{"formula": "Ti3Mo", "sg": "Cmcm", "xc": "r²SCAN", "formation energy per atom [eV atom⁻¹]": -0.01}
{"formula": "B2 ScIr", "xc": "r²SCAN", "rigidity modulus [GPa]": 79, "elastic modulus [GPa]": 206}
{"formula": "ScV2O6", "sg": "Cm", "xc": "r2SCAN+U", "calculated band gap [eV]": 0.65}
{"formula": "NiCu3", "sg": "Pm-3m", "xc": "r2SCAN with the coupling to phonons", "γ (r2SCAN, with SOC correction if any) [mJ/(mol K²)]": 4.81}
{"formula": "CaAg10Zn2", "sg": "Fmmm", "xc": "r²SCAN", "lowest principal value of ρe-ph at 300 K from the r2SCAN functional [micro-ohm cm]": 7.57}
{"formula": "Ag3VO4", "sg": "C2/c", "case": "temperature: 900, carriers: electrons, doping: 19", "xc": "r2SCAN's bands with HSE06's correction to the gap (with spin-orbit coupling)", "calculated fundamental gap including spin–orbit effects [eV]": 2.03}
{"formula": "NiGeO3", "sg": "R-3", "xc": "r2SCAN+U", "ρ [g/cm3]": 6.18, "formation energy ΔEcp relative to the most competing phases [meV per atom]": 25}
{"formula": "tetragonal LaOF", "xc": "a fit to the RPA's screening (on r2SCAN's bands)", "inverse screening length μ [Å⁻¹]": 1.41}
{"formula": "Cr8O21", "sg": "P-1", "measured": "formation enthalpy = -4677.7 kJ/mol, or -1.6718 eV/atom (298 K)", "xc": "r²SCAN", "formation energy per atom [eV atom⁻¹]": -1.83}
{"formula": "LaHf3N4", "sg": "R-3m", "xc": "r²SCAN", "rigidity modulus [GPa]": 154.8, "elastic modulus [GPa]": 377}
{"formula": "K2AgTaTe4", "sg": "Fddd", "xc": "HSE", "calculated minimum direct band gap [eV]": 2.02}
{"formula": "Y9Al5S21", "sg": "R3", "xc": "r²SCAN", "max. k_t² [%]": 4.9, "piezoelectric charge coefficient d33 along the direction of its maximum [pC/N]": 11.2, "maximum longitudinal piezoelectric stress coefficient [C m⁻²]": 0.86, "max. clamped-film piezoelectric constant e31,f [C m⁻²]": 0.39, "g33,max [mV m/N]": 76.2, "highest thin-film figure of merit for energy harvesting (e31,f²/ε) [GPa]": 1.1}